DFT results

Compound  Symmetry  System  Theory  Remark  Total energy minus that of the run with ferromagnetic starting moments [meV per Ni atom]
Pd2NiCd  Pmm2  spins alternating (001) planes  DFT (PBE)  doubtful: it includes the strain energy of another functional's geometry  -0.14
cubic Ni<sub>2</sub>MgO<sub>4</sub>  Fd-3m  no spin  DFT-LDA  doubtful: it includes the strain energy of another functional's geometry  70.14
wolframite nickel(II) tungstate  -  spins alternating (001) planes  BLYP  doubtful: it includes the strain energy of another functional's geometry  -11.74
monoclinic Ni<sub>4</sub>Pt<sub>3</sub>  Cm  no spin  DFT (r2SCAN)  doubtful: it includes the strain energy of another functional's geometry  135.9
monoclinic Ni<sub>3</sub>Pt  C2/m  no spin  DFT (PBE)  -  54.01
cubic Ni<sub>2</sub>SiO<sub>4</sub> (nickel(II) orthosilicate)  Fd-3m  spins alternating (001) planes  rSCAN  doubtful: it includes the strain energy of another functional's geometry  13.89
hexagonal close-packed nickel  -  spins alternating (11-20) planes  vdW-DF-cx  doubtful: it includes the strain energy of another functional's geometry  52.65
orthorhombic Ag<sub>2</sub>NiPd  Pmmm  no spin  rSCAN  doubtful: it includes the strain energy of another functional's geometry  28.67